[r²SCAN] Mg4RhGa [C2/c, no. 15]: real relative permittivity (n² − k²) at 633 nm = -16, imaginary part of the dielectric constant at a wavelength of 633 nm = 18
[r²SCAN] La2Rh4SnP3 [P-4m2, no. 115]: real relative permittivity (n² − k²) at 633 nm = 2.3, imaginary part of the dielectric constant at a wavelength of 633 nm = 16